| crystal | space group | system | functional | result |
|---|---|---|---|---|
| Hf3C2Te | P63/mmc | - | r2SCAN | mean surface energy of the equilibrium morphology 1.18 J/m²; fractional area of the dominant set of symmetry-equivalent faces on the Wulff polyhedron 51 %; equilibrium crystal shape (ECS) flatness 2.3; elongation of the Wulff polyhedron 1; sphericity (Wulff construction) 0.81; E_f of a 5 nm nanoparticle -0.800 eV atom⁻¹ |
| tetragonal Cu₂O₄Sr | I4₁/a, tetragonal | elements: metals | r2SCAN | formation energy of the most stable exchange antisite pair 5.10 eV |